DFT results

When a free-standing 0.46 nm thick (100) film of Nb3Al (Pm-3n) (3 atomic layers, both faces Al/Nb-terminated) is calculated with RPBE on rescaled r²SCAN geometries (remark: functionals differ widely on its moments), the largest local magnetic moment on any atom is 0.35 μB, the lowest signed atom-resolved magnetic moment (positive along the largest moment) is 0.00 μB and the Σμ_i over all atoms in the 7-atom cell is 1.42 μB.
We ran RPBE on rescaled PBEsol geometries on a free-standing 1.1 nm thick (110) film of cobalt metal (Fm-3m) (9 atomic layers) (remark: a lower magnetic state may have been missed) and found that its largest local magnetic moment on any atom is 1.87 μB, its lowest signed atom-resolved magnetic moment (positive along the largest moment) is 1.68 μB and its Σμ_i over all atoms in the 9-atom cell is 15.66 μB.
We ran RPBE on rescaled r²SCAN geometries on a free-standing 0.43 nm diameter [110] nanowire of trimolybdenum silicide (Pm-3n) (7 atoms per repeat, as Mo5Si2) (remark: functionals differ widely on its moments) and found that its largest local magnetic moment on any atom is 0.29 μB, its lowest signed atom-resolved magnetic moment (positive along the largest moment) is -0.26 μB and its Σμ_i over all atoms in the 7-atom cell is 0.00 μB.
When a free-standing 0.65 nm thick (111) film of HfN (Fm-3m) (5 atomic layers, both faces Hf-terminated) is calculated with DFT (r2SCAN) (remark: magnetic here, unlike the bulk, perhaps spuriously), the largest local magnetic moment on any atom is 0.45 μB, the lowest signed atom-resolved magnetic moment (positive along the largest moment) is -0.04 μB and the Σμ_i over all atoms in the 5-atom cell is 0.88 μB.
When a free-standing 1.11 nm thick (10-11) film of titanium (P63/mmc) (10 atomic layers, both faces Ti-terminated and cut 0.37 Å above the next layer) is calculated with DFT (r2SCAN) (remark: magnetic here, unlike the bulk, perhaps spuriously; functionals differ widely on its moments), the largest local magnetic moment on any atom is 1.12 μB, the lowest signed atom-resolved magnetic moment (positive along the largest moment) is -1.12 μB and the Σμ_i over all atoms in the 10-atom cell is 0.00 μB.